First-principles data

- bare TiN(100), inhibitor layer of phenol (bound by phenol → C6H5O* + ½ H2), 1.78 nm² cell: rev-vdW-DF2//r²SCAN+rVV10 (remark: r2SCAN+rVV10 missed its lab check on layers' densities and losses; its electronic state is in doubt) saturation coverage θ$_{sat}$ (filled until no sites remain or further molecules gain over 1.3 eV less than the first) 5.6 molecules per nm²
- hydroxylated monoclinic HfO$_2$($\bar{1}$11) surface with 2.3 terminal and 2.3 bridging OH groups per nm², inhibitor layer of butanethiol (bound by BuSH + OH* → C4H9S* + H2O), in-plane cell area 1.31 nm²: HSE06-D3(BJ)//r²SCAN+rVV10 (remark: r2SCAN+rVV10 missed its lab check on layers' densities and losses; the full layer is unfavourable at 200 °C and 100 Pa) saturation coverage θ$_{sat}$ (filled until no sites remain or further molecules gain over 0.7 eV less than the first) 3.8 molecules per nm²
- bare Ru(10-10), inhibitor layer of aniline (bound by aniline → C6H6N* + ½ H2), 0.92 nm² cell: rev-vdW-DF2//r²SCAN+rVV10 (remark: r2SCAN+rVV10 missed its lab check on layers' densities and losses; its electronic state is in doubt; this form may be reached only by further steps) saturation coverage θ$_{sat}$ (filled until no sites remain or further molecules gain over 2.0 eV less than the first) 3.3 molecules per nm²
- bare amorphous Al2O3, inhibitor layer of (dimethylamino)trimethylsilane (bound by SiMe3(NMe2) → SiC4H12N* + CH3*), 1.11 nm² cell: rev-vdW-DF2//r²SCAN+rVV10 (remark: r2SCAN+rVV10 missed its lab check on layers' densities and losses; one more molecule would fit; one patch of a glass that a learned potential made) saturation coverage θ$_{sat}$ (filled until no sites remain or further molecules gain over 0.6 eV less than the first) 0.9 molecules per nm²